DFT results

Compound, Symmetry, System, Theory, Remark, Result
Al7BN8, Cm, electrons, PBEsol on HSE06 bands, -, drift mobility at 300 K 280 cm²/(V s); weighted mobility at 300 K 95 cm²/(V s); diffusion coefficient at 300 K 7.2 cm²/s; momentum relaxation time at 300 K 76 fs; acoustic branches share of resistance to nearest 5 percent 25; conductivity mass at 300 K 0.47 m_e
zircon-type yttrium orthovanadate, -, mobile holes (h⁺), PBEsol on HSE06 bands, "At their thermal speed the carriers would travel less than 0.5 nm between collisions, so transport in bands, which the calculation assumes, doesn't hold", drift mobility at 300 K 2.8 cm²/(V s); weighted mobility at 300 K 40 cm²/(V s); diffusion coefficient at 300 K 0.072 cm²/s; momentum relaxation time at 300 K 6.3 fs; acoustic branches share of resistance to nearest 5 percent 5; conductivity mass at 300 K 3.9 m_e
2H-zinc selenide, -, mobile holes (h⁺), PBEsol on HSE06 bands + spin-orbit coupling, -, drift mobility at 300 K 66 cm²/(V s); weighted mobility at 300 K 37 cm²/(V s); diffusion coefficient at 300 K 1.7 cm²/s; momentum relaxation time at 300 K 30 fs; acoustic branches share of resistance to nearest 5 percent 5; conductivity mass at 300 K 0.81 m_e
hexagonal mercuric oxide, -, electrons as charge carriers, PBEsol on HSE06 bands + spin-orbit coupling, -, drift mobility at 300 K 15 cm²/(V s); weighted mobility at 300 K 36 cm²/(V s); diffusion coefficient at 300 K 0.39 cm²/s; momentum relaxation time at 300 K 9.3 fs; acoustic branches share of resistance to nearest 5 percent 5; conductivity mass at 300 K 1.1 m_e
2H delafossite silver aluminate, -, electrons as charge carriers, PBEsol on HSE06 bands, -, drift mobility at 300 K 120 cm²/(V s); weighted mobility at 300 K 61 cm²/(V s); diffusion coefficient at 300 K 3.1 cm²/s; momentum relaxation time at 300 K 36 fs; acoustic branches share of resistance to nearest 5 percent 25; conductivity mass at 300 K 0.53 m_e
wurtzite ZnS, P63mc, electrons, PBEsol on HSE06 bands, -, drift mobility at 300 K 460 cm²/(V s); weighted mobility at 300 K 42 cm²/(V s); diffusion coefficient at 300 K 12 cm²/s; momentum relaxation time at 300 K 56 fs; acoustic branches share of resistance to nearest 5 percent 0.00; conductivity mass at 300 K 0.21 m_e
SnGe3O8, Immm, electrons, PBEsol on HSE06 bands, -, drift mobility at 300 K (a) 400 cm²/(V s); drift mobility at 300 K (b) 330 cm²/(V s); drift mobility at 300 K (c) 250 cm²/(V s)
alpha-boron, #166, electrons as charge carriers, PBEsol on HSE06 bands, The power factor isn't converged with the carriers' mesh of wavevectors, drift mobility at 300 K (a) 340 cm²/(V s); drift mobility at 300 K (c) 130 cm²/(V s)
cubic Al3InSb4, #215, electrons as charge carriers, PBEsol on HSE06 bands + spin-orbit coupling, -, drift mobility at 300 K 690 cm²/(V s); weighted mobility at 300 K 120 cm²/(V s); diffusion coefficient at 300 K 18 cm²/s; momentum relaxation time at 300 K 120 fs; acoustic branches share of resistance to nearest 5 percent 5; conductivity mass at 300 K 0.31 m_e
3C-SiC, F-43m, holes, PBEsol on HSE06 bands + spin-orbit coupling, The mobility isn't shown to be converged with the carriers' mesh of wavevectors, drift mobility at 300 K 170 cm²/(V s); weighted mobility at 300 K 810 cm²/(V s); diffusion coefficient at 300 K 4.4 cm²/s; momentum relaxation time at 300 K 72 fs; conductivity mass at 300 K 0.74 m_e; density of states mass of all valleys at 300 K 2.8 m_e
tetragonal GeS2 (germanium disulfide), #122, electrons as charge carriers, PBEsol on HSE06 bands + spin-orbit coupling, -, drift mobility at 300 K 15 cm²/(V s); weighted mobility at 300 K 47 cm²/(V s); diffusion coefficient at 300 K 0.39 cm²/s; momentum relaxation time at 300 K 8.8 fs; acoustic branches share of resistance to nearest 5 percent 0.00; conductivity mass at 300 K 1.1 m_e
beta-germanium nitride, #176, electrons as charge carriers, PBEsol on HSE06 bands, -, drift mobility at 300 K 470 cm²/(V s); weighted mobility at 300 K 66 cm²/(V s); diffusion coefficient at 300 K 12 cm²/s; momentum relaxation time at 300 K 73 fs; acoustic branches share of resistance to nearest 5 percent 5; conductivity mass at 300 K 0.28 m_e
orthorhombic antimony selenide, #62, electrons as charge carriers, PBEsol on HSE06 bands + spin-orbit coupling, "Along at least one direction, the mobility isn't converged", drift mobility at 300 K (a) 16 cm²/(V s); drift mobility at 300 K (b) 130 cm²/(V s); drift mobility at 300 K (c) 44 cm²/(V s)
wurtzite gallium phosphide, #186, electrons as charge carriers, PBEsol on HSE06 bands, "The mobility isn't shown to be converged with the carriers' mesh of wavevectors; Its two meshes differ by a factor of 1.5 or more, so the mobility and what follows from it may be far off", drift mobility at 300 K (a) 320 cm²/(V s); drift mobility at 300 K (c) 150 cm²/(V s)
zinc aluminate spinel, #227, mobile holes (h⁺), PBEsol on HSE06 bands, -, drift mobility at 300 K 16 cm²/(V s); weighted mobility at 300 K 350 cm²/(V s); diffusion coefficient at 300 K 0.41 cm²/s; momentum relaxation time at 300 K 17 fs; acoustic branches share of resistance to nearest 5 percent 20; conductivity mass at 300 K 2.0 m_e
Ta3N5, Cmcm, electrons, PBEsol on HSE06 bands, "Along at least one direction, the mobility isn't converged; The power factor isn't converged with the carriers' mesh of wavevectors", drift mobility at 300 K (a) 430 cm²/(V s); drift mobility at 300 K (b) 28 cm²/(V s); drift mobility at 300 K (c) 110 cm²/(V s)